At the r²SCAN and r²SCAN+rVV10 level, CaAs2S4 in P1 (remark: signs depend on the cell's orientation) shows a linear EO (Pockels) coefficient r11 of 22.5 pm/V, a linear EO (Pockels) coefficient r33 of -13.8 pm/V, a linear EO (Pockels) coefficient r13 of 8.85 pm/V, a linear EO (Pockels) coefficient r31 of -7.96 pm/V, a linear EO (Pockels) coefficient r23 of -5.88 pm/V and a linear EO (Pockels) coefficient r22 of 5.28 pm/V.